Relaxed structures from a DFT study of Mn at the coincidence interface of Ru(0001) with Al-terminated α-Al2O3(0001)

They can include metastable forms and reference structures, such as a clean host or a free molecule. Learned potentials proposed many of the starting structures, and made any amorphous part.

A periodic cell (Al32MnO48Ru83, net moment 1 μB), relaxed in r2SCAN with the first 28 atoms held:
164
Lattice="8.113 4.684 0 -8.113 4.684 0 0 0 24.559" pbc="T T T"
O 1.325 0.843 20.121
O 0.068 3.117 20.121
O 2.665 3.068 20.121
O -2.732 3.185 20.121
O 5.381 3.185 20.121
O -1.391 5.41 20.121
O 6.722 5.41 20.121
O -3.988 5.459 20.121
O 1.325 5.527 20.121
O 4.125 5.459 20.121
O 0.068 7.801 20.121
O 2.665 7.752 20.121
Al -1.352 2.343 20.735
Al -5.408 4.685 20.735
Al 2.705 4.685 20.735
Al -1.352 7.027 20.735
Ru 0.008 1.559 23.191
Ru 2.704 1.57 23.191
Ru -4.048 3.901 23.191
Ru -1.353 3.912 23.191
Ru 1.346 3.899 23.191
Ru 4.064 3.901 23.191
Ru 6.76 3.912 23.191
Ru -2.71 6.241 23.191
Ru 0.008 6.243 23.191
Ru 5.403 6.241 23.191
Ru 2.704 6.254 23.191
Ru 1.346 8.583 23.191
Ru 0.002 0.001 0.693
Ru -4.055 2.343 0.695
Ru -1.351 2.343 0.663
Ru 1.354 2.343 0.705
Ru 4.057 2.344 0.693
Ru -5.408 4.685 0.662
Ru -2.702 4.684 0.701
Ru 0.001 4.684 0.692
Ru 2.705 4.684 0.663
Ru 5.409 4.684 0.7
Ru -1.351 7.027 0.666
Ru 1.353 7.028 0.7
Ru 0 1.56 2.821
Ru 2.704 1.563 2.821
Ru -6.763 3.905 2.823
Ru -4.056 3.903 2.818
Ru -1.351 3.904 2.823
Ru 1.35 3.904 2.821
Ru 4.055 3.901 2.823
Ru 6.761 3.905 2.818
Ru -2.707 6.245 2.818
Ru 0.001 6.244 2.818
Ru 2.704 6.246 2.818
Ru 5.407 6.245 2.818
Ru -4.057 2.342 4.955
Ru -1.354 2.342 4.957
Ru 1.353 2.343 4.979
Ru -5.408 4.684 4.957
Ru -2.704 4.685 4.966
Ru -0.001 4.686 4.956
Ru 2.705 4.686 4.957
Ru 5.409 4.685 4.965
Ru 8.112 4.683 4.956
Ru -4.055 7.026 4.956
Ru -1.352 7.027 4.957
Ru 1.353 7.026 4.966
Ru 0.009 1.563 7.092
Ru 2.698 1.568 7.092
Ru -6.764 3.905 7.099
Ru -4.056 3.901 7.099
Ru -1.351 3.905 7.099
Ru 1.348 3.895 7.092
Ru 4.056 3.9 7.1
Ru 6.76 3.905 7.099
Ru -2.706 6.245 7.099
Ru 0 6.244 7.099
Ru 2.705 6.247 7.099
Ru 5.406 6.245 7.099
Ru -4.057 2.342 9.246
Ru -1.347 2.35 9.229
Ru 4.053 2.349 9.245
Ru -8.105 4.683 9.245
Ru -5.417 4.686 9.229
Ru -2.704 4.684 9.228
Ru -0.005 4.677 9.245
Ru 2.708 4.677 9.229
Ru 5.409 4.685 9.228
Ru -1.352 7.027 9.234
Ru 1.353 7.027 9.228
Mn 1.352 2.342 9.263
Ru 2.635 1.543 11.269
Ru 0.019 1.631 11.269
Ru -1.41 3.872 11.281
Ru 1.403 3.853 11.269
Ru 6.699 3.872 11.282
Ru -4.054 3.97 11.279
Ru 4.059 3.97 11.28
Ru -2.646 6.208 11.281
Ru 2.647 6.215 11.28
Ru 5.465 6.211 11.279
Ru 0.004 6.314 11.281
Ru 1.409 8.553 11.28
Al 0 0.006 13.268
Al -4.056 2.343 13.273
Al 4.053 2.34 13.268
Al 0.005 4.683 13.269
O 2.576 1.529 13.592
O 0.036 1.69 13.592
O 1.446 3.809 13.592
O -1.476 3.869 13.582
O 6.636 3.87 13.582
O -4.024 4.032 13.583
O 4.089 4.029 13.582
O -2.611 6.155 13.583
O 2.578 6.21 13.583
O 5.504 6.155 13.583
O 0.033 6.372 13.582
O 1.445 8.498 13.582
Al -1.35 2.343 14.572
Al -5.409 4.686 14.572
Al 2.705 4.683 14.572
Al -1.352 7.027 14.57
Al 1.353 2.343 14.839
Al -2.704 4.685 14.835
Al 5.41 4.685 14.835
Al 1.352 7.026 14.835
O -1.341 0.877 15.742
O -2.627 3.066 15.739
O -0.09 3.085 15.745
O -5.397 3.219 15.739
O 2.717 3.221 15.745
O -6.682 5.406 15.745
O -4.144 5.427 15.742
O 1.43 5.408 15.742
O 3.969 5.428 15.739
O -1.34 5.562 15.74
O -2.626 7.749 15.74
O -0.089 7.769 15.74
Al 0 0 16.697
Al -4.056 2.343 16.696
Al 4.058 2.343 16.697
Al 0 4.685 16.697
Al -1.351 2.343 17.189
Al -5.409 4.685 17.188
Al 2.705 4.684 17.188
Al -1.352 7.027 17.187
O 0.022 1.451 17.95
O 2.79 1.636 17.95
O -4.035 3.794 17.948
O 4.079 3.794 17.949
O 1.246 3.941 17.949
O -1.268 3.978 17.949
O 6.846 3.977 17.948
O 0.022 6.136 17.948
O -2.81 6.283 17.948
O 2.79 6.319 17.948
O 5.303 6.283 17.948
O 1.246 8.624 17.949
Al 1.353 2.343 19.022
Al -2.704 4.685 19.022
Al 5.409 4.685 19.022
Al 1.353 7.027 19.022
Al 0.001 0.001 19.277
Al -4.056 2.343 19.277
Al 4.057 2.343 19.277
Al 0.001 4.685 19.277

A periodic cell (Al32MnO48Ru83, net moment 0.9 μB), relaxed in r2SCAN with the first 28 atoms held:
164
Lattice="8.113 4.684 0 -8.113 4.684 0 0 0 24.559" pbc="T T T"
O 1.325 0.843 20.121
O 0.068 3.117 20.121
O 2.665 3.068 20.121
O -2.732 3.185 20.121
O 5.381 3.185 20.121
O -1.391 5.41 20.121
O 6.722 5.41 20.121
O -3.988 5.459 20.121
O 1.325 5.527 20.121
O 4.125 5.459 20.121
O 0.068 7.801 20.121
O 2.665 7.752 20.121
Al -1.352 2.343 20.735
Al -5.408 4.685 20.735
Al 2.705 4.685 20.735
Al -1.352 7.027 20.735
Ru 0.008 1.559 23.191
Ru 2.704 1.57 23.191
Ru -4.048 3.901 23.191
Ru -1.353 3.912 23.191
Ru 1.346 3.899 23.191
Ru 4.064 3.901 23.191
Ru 6.76 3.912 23.191
Ru -2.71 6.241 23.191
Ru 0.008 6.243 23.191
Ru 5.403 6.241 23.191
Ru 2.704 6.254 23.191
Ru 1.346 8.583 23.191
Ru 0.001 0.001 0.693
Ru -4.055 2.344 0.693
Ru -1.351 2.343 0.667
Ru 1.353 2.344 0.699
Ru 4.058 2.343 0.695
Ru -5.407 4.684 0.664
Ru -2.704 4.684 0.699
Ru 0.001 4.685 0.693
Ru 2.704 4.685 0.664
Ru 5.41 4.685 0.699
Ru -1.351 7.028 0.664
Ru 1.353 7.027 0.701
Ru 0 1.56 2.821
Ru 2.704 1.562 2.818
Ru -6.763 3.903 2.818
Ru -4.055 3.901 2.823
Ru -1.353 3.905 2.821
Ru 1.349 3.902 2.823
Ru 4.057 3.902 2.818
Ru 6.76 3.906 2.823
Ru -2.706 6.245 2.818
Ru 0 6.244 2.818
Ru 2.704 6.247 2.818
Ru 5.407 6.245 2.821
Ru -1.352 2.343 4.974
Ru 1.354 2.342 4.964
Ru 4.056 2.342 4.956
Ru -8.112 4.683 4.956
Ru -5.409 4.685 4.96
Ru -2.705 4.686 4.964
Ru 0 4.686 4.957
Ru 2.704 4.685 4.96
Ru 5.407 4.683 4.964
Ru -1.352 7.027 4.96
Ru 1.352 7.027 4.963
Ru 4.054 7.026 4.957
Ru -2.699 1.569 7.092
Ru -0.009 1.563 7.092
Ru -6.762 3.905 7.1
Ru -4.058 3.901 7.099
Ru -1.351 3.895 7.092
Ru 1.349 3.905 7.1
Ru 4.054 3.901 7.099
Ru 6.762 3.905 7.099
Ru -5.407 6.245 7.099
Ru -2.706 6.248 7.1
Ru -0.002 6.245 7.099
Ru 2.704 6.245 7.099
Ru -4.054 2.35 9.245
Ru 4.056 2.343 9.247
Ru 1.347 2.35 9.229
Ru -5.408 4.686 9.23
Ru -2.708 4.676 9.229
Ru 0.003 4.678 9.245
Ru 2.705 4.685 9.23
Ru 5.418 4.686 9.228
Ru 8.104 4.685 9.245
Ru -1.352 7.027 9.23
Ru 1.353 7.027 9.233
Mn -1.352 2.343 9.265
Ru -2.638 1.536 11.27
Ru 2.645 1.535 11.28
Ru -0.011 1.632 11.27
Ru -1.408 3.86 11.27
Ru 1.407 3.866 11.28
Ru 6.701 3.876 11.281
Ru -4.051 3.97 11.28
Ru 4.062 3.969 11.279
Ru -2.651 6.208 11.279
Ru 2.642 6.215 11.283
Ru 0.005 6.315 11.282
Ru 1.409 8.551 11.281
Al 0.001 0.006 13.269
Al -4.052 2.34 13.268
Al 4.057 2.343 13.273
Al -0.005 4.683 13.269
O 2.577 1.528 13.585
O 0.031 1.692 13.593
O 1.445 3.814 13.583
O -1.479 3.867 13.593
O 6.636 3.87 13.582
O -4.024 4.03 13.583
O 4.09 4.032 13.585
O -2.61 6.154 13.585
O 2.58 6.212 13.583
O 5.505 6.155 13.593
O 0.033 6.372 13.584
O 1.444 8.498 13.583
Al -1.352 2.343 14.579
Al -5.408 4.685 14.571
Al 2.704 4.685 14.571
Al -1.351 7.027 14.571
Al 1.351 2.343 14.837
Al -2.703 4.684 14.837
Al 5.409 4.687 14.836
Al 1.353 7.027 14.834
O -1.341 0.877 15.747
O -2.627 3.067 15.747
O -0.088 3.086 15.747
O -5.397 3.22 15.741
O 2.716 3.22 15.741
O -6.683 5.407 15.742
O -4.145 5.428 15.741
O 1.43 5.408 15.741
O 3.967 5.427 15.743
O -1.34 5.563 15.743
O -2.627 7.75 15.74
O -0.088 7.77 15.741
Al 0.001 0.001 16.698
Al -4.056 2.343 16.698
Al 4.057 2.343 16.696
Al 0.001 4.686 16.698
Al -1.352 2.342 17.191
Al -5.408 4.684 17.188
Al 2.705 4.685 17.188
Al -1.351 7.026 17.188
O 2.789 1.636 17.948
O -4.035 3.794 17.95
O 4.079 3.794 17.949
O 1.247 3.941 17.949
O 6.846 3.977 17.949
O 0.022 6.136 17.949
O -2.81 6.283 17.949
O 2.789 6.32 17.949
O 1.246 8.624 17.949
O 0.022 1.452 17.951
O -1.267 3.978 17.95
O 5.303 6.283 17.95
Al 1.353 2.342 19.022
Al -2.704 4.685 19.022
Al 5.409 4.684 19.022
Al 1.352 7.027 19.022
Al 0.001 0.001 19.278
Al -4.056 2.343 19.278
Al 4.057 2.343 19.277
Al 0.001 4.685 19.278

A periodic cell (Al32MnO48Ru83, net moment 2.8 μB), relaxed in r2SCAN with the first 28 atoms held:
164
Lattice="8.113 4.684 0 -8.113 4.684 0 0 0 24.559" pbc="T T T"
O 1.325 0.843 20.121
O 0.068 3.117 20.121
O 2.665 3.068 20.121
O -2.732 3.185 20.121
O 5.381 3.185 20.121
O -1.391 5.41 20.121
O 6.722 5.41 20.121
O -3.988 5.459 20.121
O 1.325 5.527 20.121
O 4.125 5.459 20.121
O 0.068 7.801 20.121
O 2.665 7.752 20.121
Al -1.352 2.343 20.735
Al -5.408 4.685 20.735
Al 2.705 4.685 20.735
Al -1.352 7.027 20.735
Ru 0.008 1.559 23.191
Ru 2.704 1.57 23.191
Ru -4.048 3.901 23.191
Ru -1.353 3.912 23.191
Ru 1.346 3.899 23.191
Ru 4.064 3.901 23.191
Ru 6.76 3.912 23.191
Ru -2.71 6.241 23.191
Ru 0.008 6.243 23.191
Ru 5.403 6.241 23.191
Ru 2.704 6.254 23.191
Ru 1.346 8.583 23.191
Ru -4.054 2.342 0.694
Ru -1.35 2.342 0.665
Ru 1.355 2.344 0.697
Ru -8.11 4.683 0.694
Ru -5.407 4.683 0.664
Ru -2.703 4.684 0.7
Ru 0.004 4.683 0.692
Ru 2.705 4.683 0.661
Ru 5.412 4.684 0.7
Ru -4.054 7.026 0.695
Ru -1.351 7.026 0.664
Ru 1.355 7.026 0.701
Ru -2.702 1.56 2.818
Ru 0.002 1.56 2.815
Ru -4.054 3.9 2.818
Ru -1.349 3.901 2.815
Ru 1.353 3.9 2.832
Ru 4.058 3.899 2.816
Ru -5.406 6.246 2.815
Ru -2.705 6.244 2.819
Ru 0.004 6.243 2.815
Ru 2.705 6.244 2.815
Ru -1.35 8.586 2.818
Ru 1.353 8.584 2.819
Ru -4.051 2.34 4.955
Ru -1.347 2.34 4.965
Ru 1.358 2.338 4.963
Ru -5.403 4.68 4.956
Ru -2.701 4.681 4.962
Ru 0.003 4.682 4.956
Ru 2.71 4.681 4.957
Ru 5.415 4.682 4.962
Ru -4.052 7.024 4.966
Ru -1.348 7.025 4.956
Ru 1.357 7.023 4.972
Ru 0.004 9.364 4.954
Ru -2.7 1.558 7.106
Ru 0.001 1.552 7.089
Ru -4.05 3.897 7.099
Ru -1.347 3.896 7.092
Ru 1.356 3.901 7.105
Ru 4.067 3.893 7.09
Ru -5.395 6.24 7.088
Ru -2.7 6.242 7.107
Ru 0.008 6.242 7.091
Ru 2.712 6.247 7.088
Ru -1.344 8.584 7.099
Ru 1.356 8.584 7.106
Ru -4.045 2.341 9.244
Ru -1.334 2.345 9.238
Ru 1.365 2.353 9.207
Ru -5.399 4.675 9.227
Ru -2.697 4.679 9.23
Ru 0.021 4.673 9.227
Ru 2.702 4.669 9.207
Ru 5.423 4.682 9.226
Ru -1.343 7.024 9.231
Ru 1.359 7.01 9.237
Ru 0.007 9.36 9.245
Ru -4.055 7.025 9.253
Ru -2.638 1.524 11.282
Ru 0.021 1.627 11.276
Ru -1.394 3.87 11.292
Ru 6.703 3.871 11.283
Ru -4.048 3.97 11.283
Ru 4.079 3.96 11.28
Ru -5.452 6.207 11.279
Ru -2.639 6.204 11.281
Ru 2.655 6.201 11.275
Ru 0.016 6.296 11.291
Ru 1.415 8.542 11.282
Mn 1.427 3.855 11.384
Al -0.003 0.002 13.266
Al -4.059 2.346 13.267
Al 4.057 2.342 13.264
Al -0.031 4.703 13.326
O 2.575 1.534 13.586
O 0.031 1.69 13.585
O 1.426 3.826 13.574
O -1.498 3.862 13.591
O 6.631 3.875 13.591
O -4.03 4.033 13.59
O 4.083 4.03 13.585
O -2.61 6.155 13.589
O 2.577 6.212 13.584
O 5.497 6.153 13.586
O 0.03 6.393 13.591
O 1.445 8.501 13.585
Al -1.358 2.338 14.574
Al -5.414 4.69 14.573
Al 2.696 4.686 14.569
Al -1.359 7.036 14.578
Al 1.347 2.347 14.833
Al -2.714 4.684 14.841
Al 5.402 4.687 14.837
Al 1.351 7.034 14.838
O -1.345 0.879 15.745
O -2.631 3.065 15.746
O -0.093 3.09 15.738
O -5.401 3.223 15.744
O 2.71 3.222 15.739
O -6.687 5.412 15.742
O -4.15 5.43 15.744
O 1.423 5.411 15.738
O 3.961 5.428 15.742
O -1.341 5.559 15.736
O -2.631 7.752 15.745
O -0.093 7.772 15.747
Al -0.002 0.004 16.698
Al 4.052 2.345 16.697
Al -0.002 4.686 16.7
Al 4.052 7.027 16.698
Al -1.357 2.343 17.191
Al -5.41 4.686 17.19
Al 2.703 4.686 17.188
Al -1.353 7.03 17.193
O 0.02 1.455 17.949
O 2.787 1.637 17.949
O 4.076 3.795 17.949
O 1.245 3.942 17.948
O -1.269 3.979 17.949
O 0.02 6.137 17.95
O -2.811 6.283 17.948
O 2.786 6.321 17.948
O 1.244 8.626 17.95
O -4.037 3.795 17.95
O 6.844 3.98 17.951
O 5.299 6.282 17.95
Al 1.352 2.343 19.023
Al -2.705 4.685 19.023
Al 5.408 4.685 19.023
Al 1.352 7.027 19.023
Al 0 0.001 19.279
Al -4.056 2.343 19.278
Al 4.056 2.343 19.278
Al 0 4.685 19.279

A periodic cell (Al32MnO48Ru83, net moment 1.4 μB), relaxed in r2SCAN with the first 28 atoms held:
164
Lattice="8.113 4.684 0 -8.113 4.684 0 0 0 24.559" pbc="T T T"
O 1.325 0.843 20.121
O 0.068 3.117 20.121
O 2.665 3.068 20.121
O -2.732 3.185 20.121
O 5.381 3.185 20.121
O -1.391 5.41 20.121
O 6.722 5.41 20.121
O -3.988 5.459 20.121
O 1.325 5.527 20.121
O 4.125 5.459 20.121
O 0.068 7.801 20.121
O 2.665 7.752 20.121
Al -1.352 2.343 20.735
Al -5.408 4.685 20.735
Al 2.705 4.685 20.735
Al -1.352 7.027 20.735
Ru 0.008 1.559 23.191
Ru 2.704 1.57 23.191
Ru -4.048 3.901 23.191
Ru -1.353 3.912 23.191
Ru 1.346 3.899 23.191
Ru 4.064 3.901 23.191
Ru 6.76 3.912 23.191
Ru -2.71 6.241 23.191
Ru 0.008 6.243 23.191
Ru 5.403 6.241 23.191
Ru 2.704 6.254 23.191
Ru 1.346 8.583 23.191
Ru 0.001 0.001 0.699
Ru -4.054 2.342 0.694
Ru -1.351 2.342 0.662
Ru 1.353 2.342 0.699
Ru 4.057 2.343 0.694
Ru -5.409 4.686 0.662
Ru -2.703 4.685 0.702
Ru 0.001 4.686 0.694
Ru 2.705 4.685 0.666
Ru 5.41 4.686 0.699
Ru -1.351 7.027 0.663
Ru 1.353 7.027 0.698
Ru 0 1.561 2.821
Ru 2.702 1.562 2.824
Ru -4.057 3.902 2.818
Ru -1.352 3.905 2.818
Ru 1.35 3.903 2.818
Ru 4.057 3.902 2.818
Ru 6.76 3.905 2.821
Ru -2.706 6.245 2.818
Ru 0.001 6.246 2.824
Ru 2.704 6.247 2.818
Ru 5.408 6.244 2.824
Ru 1.35 8.587 2.821
Ru 0 0.001 4.973
Ru -4.057 2.342 4.957
Ru -1.352 2.344 4.957
Ru 1.353 2.345 4.963
Ru 4.056 2.342 4.957
Ru -5.407 4.684 4.957
Ru -2.704 4.685 4.963
Ru 0 4.684 4.957
Ru 2.704 4.685 4.957
Ru 5.406 4.684 4.963
Ru -1.354 7.025 4.957
Ru 1.354 7.026 4.963
Ru -2.707 1.563 7.1
Ru 0 1.55 7.089
Ru 2.706 1.563 7.1
Ru -6.772 3.909 7.089
Ru -4.056 3.899 7.099
Ru -1.35 3.906 7.098
Ru 1.348 3.907 7.099
Ru 4.054 3.899 7.099
Ru 6.769 3.91 7.089
Ru -2.709 6.247 7.099
Ru -0.001 6.243 7.099
Ru 2.708 6.247 7.099
Ru -4.057 2.343 9.245
Ru -1.356 2.338 9.229
Ru 1.357 2.338 9.228
Ru 4.056 2.343 9.245
Ru -5.41 4.691 9.229
Ru -2.704 4.685 9.231
Ru 0 4.684 9.245
Ru 2.705 4.685 9.233
Ru 5.411 4.691 9.228
Ru -1.345 7.026 9.229
Ru 1.346 7.026 9.228
Mn -0.001 0.001 9.299
Ru 2.643 1.531 11.28
Ru 0.003 1.624 11.277
Ru -1.413 3.873 11.281
Ru 1.41 3.867 11.281
Ru 6.705 3.877 11.277
Ru -4.052 3.972 11.28
Ru 4.061 3.973 11.281
Ru -2.647 6.209 11.28
Ru 2.643 6.216 11.281
Ru 5.466 6.209 11.28
Ru 0.004 6.314 11.28
Ru 1.404 8.554 11.277
Al 0.001 0.001 13.273
Al -4.056 2.343 13.27
Al 4.058 2.343 13.27
Al 0.001 4.684 13.27
O 2.579 1.526 13.583
O 0.034 1.687 13.589
O 1.446 3.812 13.585
O -1.478 3.868 13.585
O 6.636 3.87 13.59
O -4.024 4.031 13.585
O 4.09 4.031 13.585
O -2.61 6.155 13.585
O 2.578 6.211 13.585
O 5.503 6.155 13.583
O 0.033 6.373 13.583
O 1.444 8.497 13.59
Al -1.351 2.342 14.572
Al -5.409 4.685 14.572
Al 2.705 4.685 14.572
Al -1.351 7.027 14.572
Al 1.352 2.342 14.836
Al -2.704 4.685 14.835
Al 5.41 4.684 14.836
Al 1.353 7.027 14.836
O -1.341 0.878 15.744
O -2.627 3.066 15.741
O -0.089 3.086 15.742
O -5.396 3.22 15.742
O 2.716 3.219 15.741
O -6.682 5.408 15.744
O -4.145 5.428 15.741
O 1.43 5.408 15.741
O 3.968 5.427 15.741
O -1.34 5.561 15.741
O -2.626 7.749 15.742
O -0.088 7.768 15.744
Al 0.001 0.001 16.697
Al -4.056 2.343 16.697
Al 4.057 2.342 16.697
Al 0 4.685 16.697
Al -1.351 2.342 17.189
Al -5.408 4.685 17.189
Al 2.705 4.685 17.189
Al -1.352 7.027 17.189
O 0.022 1.452 17.949
O 2.79 1.636 17.949
O -4.035 3.794 17.949
O 4.078 3.794 17.949
O 1.247 3.94 17.949
O -1.267 3.978 17.949
O 6.846 3.978 17.949
O 0.022 6.136 17.949
O -2.81 6.282 17.949
O 2.79 6.32 17.949
O 5.303 6.283 17.949
O 1.247 8.624 17.949
Al 1.353 2.343 19.022
Al -2.704 4.685 19.022
Al 5.409 4.685 19.022
Al 1.353 7.027 19.022
Al 0.001 0.001 19.278
Al -4.056 2.343 19.277
Al 4.057 2.343 19.277
Al 0.001 4.685 19.278
